Calculated properties

formula & space group & theory & result \\
\hline
tetragonal La$_{2}$MgIn$_{5}$ & No. 139 & r²SCAN & reflectance at 450 nm 66 %; reflectance at 550 nm 72 %; reflectance at 633 nm 73 %; reflectance at 650 nm 73 % \\
hexagonal Hf$_{3}$Ni$_{2}$IrGa$_{3}$ & No. 189 & r²SCAN & bare intraband plasma frequency ħω_p 2.98 eV; minimum unscreened ħω_p over polarizations 1.47 eV; lowest plasmon energy 17.66 eV; absorptance averaged over the solar spectrum in the opaque limit 49 %; visible transmittance T$_{vis}$ at a film thickness of 10 nm 19 %; spectral width of the indefinite-permittivity range 0.13 eV \\
monoclinic Cs$_{3}$Sm$_{2}$DySe$_{6}$ & No. 12 & r2SCAN+rVV10 & formation enthalpy -2.04 eV/atom \\
Ag4ZrSe4 & I-42m & r2SCAN + SOC & valence-band spin splitting 67 meV; α (VB spin splitting) 0.78 eV Å; SOC-induced conduction-band spin splitting 0.00 meV \\
ZrNi6Ga & P4/mmm & r²SCAN & mean Bader charge on zirconium atoms 1.58 e; mean Bader charge on nickel atoms -0.33 e; mean Bader charge on gallium atoms 0.43 e \\
hexagonal Y$_{2}$ZnIn$_{3}$ & No. 194 & r²SCAN & wavelength at the reflectance minimum 400 nm; reflectivity at the dip 50 % \\
rhombohedral Sr$_{3}$Rh$_{7}$P$_{2}$ & No. 166 & r²SCAN & compression modulus 108 GPa \\
monoclinic Na$_{2}$CeScSe$_{4}$ & No. 10 & r2SCAN+rVV10 shifted to the HSE06 gap & refractive index at 589 nm normal to the ab plane 2.22; refractive index along the b axis at 589 nm 2.39; refractive index at 589 nm for light polarized along a 2.40 \\